Simulation summary

We ran DD-RSH-CAM on In on Si's site in ZrSiO4 in I41/amd (remark: this charge state isn't settled) and found that its nearest-neighbor In-O distance (charge state -3) is 2.06 Å and its In off-site displacement, q = -3 is 0.67 Å.